{"compound": "Y3Sc3FeP2", "space_group": "Amm2", "method": "DFT-LDA", "volume [Å3/atom]": 19.6}
{"compound": "Fe2CoAl", "space_group": "P4/mmm", "method": "MACE-MPA-0 (machine-learned potential)", "remark": "doubtful: it relaxed to a cell whose proportions differ from the given one's by over 8%", "volume [Å3/atom]": 11.9}
{"compound": "InBN2", "space_group": "P3m1", "method": "PET-MAD-S 1.6 (machine-learned potential)", "volume [Å3/atom]": 10.5}
{"compound": "ordered Zn0.25Cd0.75S0.75Se0.25", "space_group": "Amm2", "method": "Stillinger-Weber (force field)", "volume [Å3/atom]": 24.3}
{"compound": "cubic strontium magnesium tungstate", "method": "r2SCAN meta-GGA", "volume [Å3/atom]": 12.4}
{"compound": "InAlAs2", "space_group": "P3m1", "method": "PET-OMat-S (machine-learned potential)", "volume [Å3/atom]": 26.5}
{"compound": "Li3GaAl2O6", "space_group": "C2/m", "method": "MACE-MPA-0 (machine-learned potential)", "volume [Å3/atom]": 8.6}
{"compound": "Ga2AlSb3", "space_group": "Imm2", "method": "PET-MAD-S 1.6 (machine-learned potential)", "volume [Å3/atom]": 29.1}